Task: estimate the PBEsol on HSE06 geometries result for the Ca_Y–V_O pair in cubic Y2O3 (charge 0, spin 1/2, on the Y site with 6 O at a mean 2.28 Å, about C1 symmetry, nucleus: Y with 5 O at 2.20 to 2.31 Å, 4.24 Å from the atom with the most spin) (remark: the isotropic part lacks core polarization).
Answer: A_iso(⁸⁹Y) -74.9 MHz and axial component b of the ⁸⁹Y hyperfine tensor (where A∥ = a + 2b) -4.44 MHz